Fe-Pt-Pd compound Fe5PtPd4 (P4/mmm), lithium atom occupying a palladium lattice site (LiPd) (site 1 of 2), dopant: Li, 25% by EV93 => electronic DOS in a window of about ±0.4 eV centered on the Fermi energy 0.703 states/eV per atom, spin polarization near the Fermi level -59.42 %, total spin moment m_s of the cell 15.49 μ_B, highest spin moment of any atom 2.980 μ_B